{"compound": "VSiO3", "space_group": "C2/c", "system": "(001) surface plane, d_slab = 5.0 Å", "method": "r2SCAN meta-GGA", "remark": "not the ground state", "mean nearest-neighbour (NN) spacing [angstrom]": 1.705, "height difference between the highest and lowest nuclei in the film [angstrom]": 3.402, "min. internuclear distance [angstrom]": 1.589}
{"compound": "CaLaCuTe3", "space_group": "P21/m", "system": "(010) surface plane, d_slab = 8.6 Å", "method": "HSE06 hybrid DFT", "mean nearest-neighbour (NN) spacing [angstrom]": 2.813, "height difference between the highest and lowest nuclei in the film [angstrom]": 8.112, "min. internuclear distance [angstrom]": 2.524}
{"compound": "BaSbAs", "space_group": "P3m1", "system": "(11-20) surface, 9.6 Å film", "method": "r2SCAN meta-GGA", "mean nearest-neighbour (NN) spacing [angstrom]": 2.891, "height difference between the highest and lowest nuclei in the film [angstrom]": 8.169, "min. internuclear distance [angstrom]": 2.567}
{"compound": "TiMoAl4", "system": "(001) thin film, thickness ≈ 12 Å, indexed as {001} in the underlying tetragonal cell, Nb substituted for the outermost Ti", "method": "GGA-PBEsol", "mean nearest-neighbour (NN) spacing [angstrom]": 2.660, "thickness t measured between outermost atomic centres [angstrom]": 10.41, "nearest-neighbour distance from a substitution site to the rest of the slab [angstrom]": 2.630}
{"compound": "Ca3CrN3", "space_group": "Cmcm", "system": "(001) surface, 12.5 Å film", "method": "r2SCAN meta-GGA", "mean nearest-neighbour (NN) spacing [angstrom]": 2.038, "height difference between the highest and lowest nuclei in the film [angstrom]": 10.04, "min. internuclear distance [angstrom]": 1.735}
{"compound": "CuO2Br", "space_group": "R-3m", "system": "(11-20) surface plane, d_slab = 6.3 Å", "method": "GGA-PBEsol", "mean nearest-neighbour (NN) spacing [angstrom]": 1.917, "height difference between the highest and lowest nuclei in the film [angstrom]": 4.815, "min. internuclear distance [angstrom]": 1.857}
{"compound": "TaNbIn", "space_group": "I4mm", "system": "(100) surface plane, d_slab = 6.9 Å", "method": "r2SCAN meta-GGA", "mean nearest-neighbour (NN) spacing [angstrom]": 2.760, "height difference between the highest and lowest nuclei in the film [angstrom]": 5.243, "min. internuclear distance [angstrom]": 2.660}
{"compound": "Fe2Co", "space_group": "P-6m2", "system": "(11-20) surface plane, d_slab = 3.6 Å", "method": "GGA-PBEsol", "mean nearest-neighbour (NN) spacing [angstrom]": 2.339, "height difference between the highest and lowest nuclei in the film [angstrom]": 2.738, "min. internuclear distance [angstrom]": 2.309}
{"compound": "Cu2PSe4", "space_group": "I-42m", "system": "(101) surface plane, d_slab = 9.7 Å", "method": "r2SCAN meta-GGA", "mean nearest-neighbour (NN) spacing [angstrom]": 2.255, "height difference between the highest and lowest nuclei in the film [angstrom]": 8.573, "min. internuclear distance [angstrom]": 2.177}
{"compound": "Zr3TiMo2N6", "space_group": "C2/m", "system": "(100) surface plane, d_slab = 15.5 Å", "method": "r2SCAN meta-GGA", "mean nearest-neighbour (NN) spacing [angstrom]": 2.152, "height difference between the highest and lowest nuclei in the film [angstrom]": 14.22, "min. internuclear distance [angstrom]": 2.114}
{"compound": "NbMo5", "space_group": "C2/m", "system": "(010) surface, 6.7 Å film", "method": "r2SCAN meta-GGA", "mean nearest-neighbour (NN) spacing [angstrom]": 2.669, "height difference between the highest and lowest nuclei in the film [angstrom]": 4.611, "min. internuclear distance [angstrom]": 2.652}
{"compound": "Sc2S2BrI", "space_group": "Pmm2", "system": "sheet, 2 layers", "method": "HSE06+D3", "mean nearest-neighbour (NN) spacing [angstrom]": 2.628, "thickness t measured between outermost atomic centres [angstrom]": 14.91, "mean layer spacing [angstrom]": 8.842}
{"compound": "PtNi8", "space_group": "I4/mmm", "system": "(101) surface plane, d_slab = 12.8 Å", "method": "r2SCAN meta-GGA", "mean nearest-neighbour (NN) spacing [angstrom]": 2.406, "height difference between the highest and lowest nuclei in the film [angstrom]": 11.43, "min. internuclear distance [angstrom]": 2.342}
{"compound": "Ag5Al", "system": "(10-10) film, about 9 Å thick ({11-20} on the underlying hexagonal axes), with Li for the outermost Ag", "method": "GGA-PBEsol", "mean nearest-neighbour (NN) spacing [angstrom]": 2.682, "thickness t measured between outermost atomic centres [angstrom]": 7.124, "nearest-neighbour distance from a substitution site to the rest of the slab [angstrom]": 2.635}
{"compound": "MnFe4Ni5", "space_group": "P4/m", "system": "(110) surface, 3.9 Å film", "method": "GGA-PBEsol", "mean nearest-neighbour (NN) spacing [angstrom]": 2.367, "height difference between the highest and lowest nuclei in the film [angstrom]": 3.064, "min. internuclear distance [angstrom]": 2.328}
{"compound": "Pt2B", "space_group": "P63/mmc", "system": "(10-11) surface, 4.9 Å film", "method": "GGA-PBEsol", "mean nearest-neighbour (NN) spacing [angstrom]": 2.054, "height difference between the highest and lowest nuclei in the film [angstrom]": 3.786, "min. internuclear distance [angstrom]": 2.026}
{"compound": "MgRhSb", "space_group": "F-43m", "system": "(110) surface plane, d_slab = 6.6 Å", "method": "r2SCAN meta-GGA", "mean nearest-neighbour (NN) spacing [angstrom]": 2.608, "height difference between the highest and lowest nuclei in the film [angstrom]": 4.357, "min. internuclear distance [angstrom]": 2.560}
{"compound": "YbPdZn", "space_group": "Pnma", "system": "(001) surface plane, d_slab = 15.6 Å", "method": "r2SCAN meta-GGA", "mean nearest-neighbour (NN) spacing [angstrom]": 2.688, "height difference between the highest and lowest nuclei in the film [angstrom]": 14.54, "min. internuclear distance [angstrom]": 2.535}
{"compound": "PdNb2S4Se2", "space_group": "C2/m", "system": "sheet, 2 layers", "method": "r2SCAN+D3(BJ)", "mean nearest-neighbour (NN) spacing [angstrom]": 2.426, "thickness t measured between outermost atomic centres [angstrom]": 9.496, "mean layer spacing [angstrom]": 5.969}
{"compound": "PtPd3", "space_group": "I4/mmm", "system": "(100) surface plane, d_slab = 5.8 Å", "method": "r2SCAN meta-GGA", "mean nearest-neighbour (NN) spacing [angstrom]": 2.712, "height difference between the highest and lowest nuclei in the film [angstrom]": 3.994, "min. internuclear distance [angstrom]": 2.693}
{"compound": "La3V2N6", "space_group": "I4/mmm", "system": "(101) surface plane, d_slab = 7.6 Å", "method": "r2SCAN meta-GGA", "mean nearest-neighbour (NN) spacing [angstrom]": 2.019, "height difference between the highest and lowest nuclei in the film [angstrom]": 7.194, "min. internuclear distance [angstrom]": 1.758}
{"compound": "Nb2CrRu", "space_group": "P4/mmm", "system": "(110) surface plane, d_slab = 8.7 Å", "method": "r2SCAN meta-GGA", "mean nearest-neighbour (NN) spacing [angstrom]": 2.597, "height difference between the highest and lowest nuclei in the film [angstrom]": 6.602, "min. internuclear distance [angstrom]": 2.511}
{"compound": "MgZr2Ir3", "space_group": "P4/mmm", "system": "(101) surface plane, d_slab = 12.4 Å", "method": "r2SCAN meta-GGA", "mean nearest-neighbour (NN) spacing [angstrom]": 2.703, "height difference between the highest and lowest nuclei in the film [angstrom]": 11.22, "min. internuclear distance [angstrom]": 2.525}
{"compound": "Zr3Ir2RhGa3", "space_group": "P-62m", "system": "(10-10) surface plane, d_slab = 18.6 Å", "method": "r2SCAN meta-GGA", "mean nearest-neighbour (NN) spacing [angstrom]": 2.638, "height difference between the highest and lowest nuclei in the film [angstrom]": 16.92, "min. internuclear distance [angstrom]": 2.552}
{"compound": "KAt", "space_group": "Fm-3m", "system": "(001) surface plane, d_slab = 14.4 Å", "method": "HSE06 hybrid DFT", "mean nearest-neighbour (NN) spacing [angstrom]": 3.635, "height difference between the highest and lowest nuclei in the film [angstrom]": 11.09, "min. internuclear distance [angstrom]": 3.605}
{"compound": "Rh4Pt5Zn", "space_group": "P4/mmm", "system": "(110) surface, 7.7 Å film", "method": "r2SCAN meta-GGA", "mean nearest-neighbour (NN) spacing [angstrom]": 2.662, "height difference between the highest and lowest nuclei in the film [angstrom]": 6.175, "min. internuclear distance [angstrom]": 2.592}
{"compound": "Pb2SSe", "space_group": "I41/amd", "system": "(110) surface plane, d_slab = 8.5 Å", "method": "HSE06 hybrid DFT", "mean nearest-neighbour (NN) spacing [angstrom]": 2.757, "height difference between the highest and lowest nuclei in the film [angstrom]": 6.515, "min. internuclear distance [angstrom]": 2.721}
{"compound": "La5NS4", "space_group": "R-3m", "system": "(010) surface, 7.9 Å film", "method": "r2SCAN meta-GGA", "mean nearest-neighbour (NN) spacing [angstrom]": 2.709, "height difference between the highest and lowest nuclei in the film [angstrom]": 6.335, "min. internuclear distance [angstrom]": 2.317}
{"compound": "Y3ScIn4", "system": "(110) thin film, ca. 10 Å thick, outermost indium exchanged for zinc", "method": "GGA-PBEsol", "mean nearest-neighbour (NN) spacing [angstrom]": 3.015, "thickness t measured between outermost atomic centres [angstrom]": 7.696, "nearest-neighbour distance from a substitution site to the rest of the slab [angstrom]": 2.808}
{"compound": "CoAsS", "space_group": "Pmn21", "system": "(010) surface plane, d_slab = 18.1 Å", "method": "r2SCAN meta-GGA", "mean nearest-neighbour (NN) spacing [angstrom]": 2.243, "height difference between the highest and lowest nuclei in the film [angstrom]": 17.86, "min. internuclear distance [angstrom]": 2.111}
{"compound": "CoNi2Cu", "space_group": "R-3m", "system": "(11-20) surface plane, d_slab = 7.4 Å", "method": "r2SCAN meta-GGA", "mean nearest-neighbour (NN) spacing [angstrom]": 2.379, "height difference between the highest and lowest nuclei in the film [angstrom]": 6.154, "min. internuclear distance [angstrom]": 2.341}
{"compound": "MgZn4Se4Te", "space_group": "Cm", "system": "(010) surface, 8.2 Å film", "method": "HSE06 hybrid DFT", "mean nearest-neighbour (NN) spacing [angstrom]": 2.448, "height difference between the highest and lowest nuclei in the film [angstrom]": 6.826, "min. internuclear distance [angstrom]": 2.392}